Calculated properties

| Formula | System | Functional | Remark | Result |
|---|---|---|---|---|
| amorphous form of InGaZnO$_{4}$ | In atom (bonded to 5 O and 1 H; to 6 O without the defect; 2.18 Å from the defect) at an O vacancy holding one H (charge +1; as H on metal; the missing O was bonded to 2 In and 1 Ga; nearest metals Ga at 1.8 Å, In at 2.2 Å, In at 3.0 Å, Ga at 3.7 Å and Ga at 3.7 Å) | r²SCAN | such values missed their lab check, which had only other elements; a learned potential made the glass | ¹¹⁵In NMR quadrupolar coupling parameter C_Q -317 MHz; EFG asymmetry parameter η 0.45 |
| a-In-Ga-O (cation ratio In:Ga = 3:1) | In atom (neighbours O at 2.12, 2.13, 2.22, 2.27 and 2.44 Å; H at 1.88 Å; nearest metal In at 3.14 Å; 1.88 Å from the defect) at an O vacancy holding one H (charge +1; as H on metal; the missing O was bonded to 4 In; nearest metals In at 2.0 Å, In at 2.4 Å, In at 2.5 Å, In at 2.6 Å and In at 3.2 Å) | HSE06 on r2SCAN geometries | such values missed their lab check, which had only other elements; a learned potential made the glass | ¹¹⁵In NMR quadrupolar coupling parameter C_Q -262 MHz; EFG asymmetry parameter η 0.10 |
| In-Ga-Zn oxide (amorphous, 3:1:2 metal atomic ratio) | In atom (bonded to 6 O at 2.12 to 2.42 Å), melt-quench model no. 6, without defects | LAK on r2SCAN geometries | such values missed their lab check, which had only other elements; a learned potential made the glass | ¹¹⁵In NMR quadrupolar coupling parameter C_Q -108 MHz |
| In-Ga-Zn oxide (amorphous, 5:1:3 metal atomic ratio) | In atom (bonded to 5 O at 2.05 to 2.27 Å), melt-quench model no. 1, without defects | LAK on r2SCAN geometries | such values missed their lab check, which had only other elements; a learned potential made the glass | ¹¹⁵In NMR quadrupolar coupling parameter C_Q -329 MHz |